Computed values

Task: estimate the DFT-r2SCAN result for TaW₂Ti₄V₂ [C2/m, #12].
Answer: mean distance from the V site to its 14 nearest neighbours 2.912 Å